formula, space group, functional, energy of mixing from BeCd4S5 and BeHg4S5 in the I-4 structure [meV/atom]
BeCd3HgS5, P1, PBEsol, 0.175